Calculated properties

Q: What does AM05 give for ordered W1.5Mo3.5Ta [Immm] (remark: doubtful: it includes the strain energy of another functional's geometry)?
A: The formation energy referenced to the Fm-3m phases of WMo3 and WTa3 is -83.56 meV/atom.